First-principles data

compound & space group & system & method & remark & A$_{iso}$(²⁹Si) [MHz] & anisotropic ²⁹Si hyperfine constant b (A∥ = a + 2b) [MHz] \\
\hline
diamond cubic Si & Fd$\bar{3}$m, no. 227 & defect pair of a Sn substitutional and a Te substitutional (SnSi–TeSi), charge +1, spin 1/2, about C3v symmetry, nucleus: Si with 3 Si at 2.33 to 2.34 Å and 1 Te at 2.63 Å, with the most spin, mean of 3 alike & HSE & probably depends on the cell's size; the isotropic part lacks core polarization & -12.4 & -10.2 \\
β-SiC & - & defect pair of an Al-on-Si substitution and a C monovacancy (AlSi–VC), 3C polytype, charge 0, spin 1/2, about Cs symmetry, nucleus: Si with 4 C at 1.87 to 1.89 Å, 3.02 Å from the atom with the most spin, mean of 2 alike & r2SCAN on HSE06 geometries & the isotropic part lacks core polarization & -23.2 & -2.10 \\